| formula | system | theory | remark | result |
|---|---|---|---|---|
| near-interface Ge vacancy in SiO2/Si0.75Ge0.25(110) (Si0.75Ge0.25 pseudomorphic to Si) | 2.8 Å into the Si0.75Ge0.25 from interface 1, at a site bonded to 4 Si | DFT (r2SCAN) | one site in one model; a metastable level in HSE06; the defect moves or rebonds away from this site; a nearby site is lower; a lower state of another sort isn't counted; its rebonding leaves an atom further out short of a bond; not converged with the cell's size; the same calculation in HSE06 missed its lab check | transition level above valence band of Si0.75Ge0.25 (-2/-3) 0.39 eV |
| V_Si near the fully strained Si0.75Ge0.25/Si(001) heterointerface | 3.4 Å into the Si from interface 1 | TASK | one site in one model; one charge is only metastable; a nearby site is lower; a lower state of another sort isn't counted; the same calculation in HSE06 missed its lab check | transition level above valence band of Si0.75Ge0.25 (+1/0) -0.24 eV |
| near-interface oxygen interstitial in HfO2/SiO2/strained Si0.75Ge0.25(001) (lattice-matched in plane to Si) | 0.0 Å into the Si0.75Ge0.25 from interface 1, the upper (001) face of Si0.75Ge0.25 against SiO2, bonded to 2 Si at charge 0, bonded to 2 Si at charge -2 | hybrid DFT (HSE06) | one site in one model; one charge is only metastable; its rebonding leaves an atom further out short of a bond; the defect moves or rebonds away from this site; not converged with the cell's size; this method missed its lab check | transition level above valence band of Si0.75Ge0.25 (0/-2) 2.01 eV; transition level below conduction band of Si0.75Ge0.25 (0/-2) -1.10 eV; transition level above valence band of amorphous SiO2 (0/-2) 6.23 eV; transition level below conduction band of amorphous SiO2 (0/-2) 1.24 eV; transition level above valence band of amorphous HfO2 (0/-2) 5.47 eV; transition level below conduction band of amorphous HfO2 (0/-2) 0.09 eV |